Al₃Sc₂YN₆ (space group P2/m, No. 10) was studied in PET-MAD-S 1.6 (machine-learned potential), where its formation energy equals -1.5 eV per atom. Ni₈Pt₄CoMn (space group P1̄, No. 2) was studied in r2SCAN, where its formation energy equals -0.1 eV per atom.